First-principles data

| Formula | Space group | Case | Functional | Remark | Result |
|---|---|---|---|---|---|
| InAl5P5Sb | Cm | Ge substituting for P (site 2 of 5), 1 in 15 | HSE12s | doubtful | total spin moment ms of the cell 0.000 μB; largest local magnetic moment (spin contribution) 0.000 μB |
| ilmenite-type CdSnO3 | - | Er(Cd), 1 in 8 | DFT (PBEsol) | doubtful | total spin moment ms of the cell 2.643 μB; largest local magnetic moment (spin contribution) 2.646 μB |
| FeIr6Pt | P4/mmm | neutral Pt vacancy, 32-atom cell | DFT (PBEsol) | doubtful | total spin moment ms of the cell 8.147 μB |
| monoclinic YSc4InN6 | Pm | neutral V(Sc) (site 4 of 4), 24-atom cell | DFT (PBEsol) | doubtful | total spin moment ms of the cell 0.313 μB; largest local magnetic moment (spin contribution) 0.201 μB |